formula & space group & system & functional & remark & result \\
\hline
NiCa6As2 & P-62m, No. 189 & neutral Ni on the As site, 27-atom cell, from the pure elements & LDA & doubtful: it includes the strain energy of another functional's geometry & ΔE_f 3.52 eV \\
Hf2Cu2GeSiBiSb & I212121 & - & r²SCAN & - & electronic density of states near the Fermi level (within about 0.4 eV) 0.242 states/eV per atom; enthalpy of mixing ΔH_mix from the P-4m2 end members Hf2Cu2GeSiSb2 and Hf2Cu2GeSiBi2 4.083 meV atom⁻¹ \\
alpha-RbN3 & I4/mcm, No. 140 & - & evGW0@PBEsol & - & calculated widest band gap in the vicinity of the Fermi level 7.129 eV; calculated electronic gap between occupied and empty levels 7.129 eV \\
Ge2C & I-4m2, No. 119 & - & r²SCAN & - & unit-cell edge length a 3.481 Å; lattice constant c 14.94 Å; calculated density 5.771 g/cm^3; average nearest-neighbour interatomic distance 2.099 Å; shortest nearest-neighbor distance 2.045 Å \\
Pt3Ni5 & Cmmm & - & GGA-PBEsol & - & total magnetic moment per atom 0.52 Bohr magnetons per atom \\
Zr2Ir2CoNiAl2 & P-4m2 & - & GAM & - & electronic density of states near the Fermi level (within about 0.4 eV) 0.542 states/eV per atom; spin polarization near E_F 23.05 %; maximum local spin moment 1.348 Bohr magnetons \\
Sn4GeSi9 & Cm & neutral Sn vacancy (site 4 of 4), 42-atom cell & r2SCAN+rVV10 & doubtful: a label or description may not fit the structure that was computed & electronic density of states near the Fermi level (within about 0.4 eV) 0.157 states/eV per atom \\
Al2NP & Pmc21, No. 26 & - & HLE17 & - & calculated band gap 1.26 eV \\
SrCsF3 & P4/mbm, No. 127 & - & r2SCAN0 & - & calculated widest band gap in the vicinity of the Fermi level 9.664 eV; calculated electronic gap between occupied and empty levels 9.664 eV \\
Hf2TaS3Te3 & Cm & sheet, 1 layer & HSE06+D3(BJ) & - & calculated band gap 0.00 eV \\
AuAgCl4 & C2/c, No. 15 & 2D slab, 2 layers & HSE06+D3 & - & calculated E_g (direct) 2.293 eV \\
Hf2TiTe6 & C2/m & sheet, 1 layer & HSE06+D3(BJ) & - & work function Φ 4.76 eV \\